Computed values

compound & symmetry & method & DOS near EF (about ±0.4 eV) [states/eV per atom] \\
\hline
HfV2TiSi8 & Cm & LAK & 0.399 \\
GeV7C7Sn & P3m1 & GGA-PBE & 0.722 \\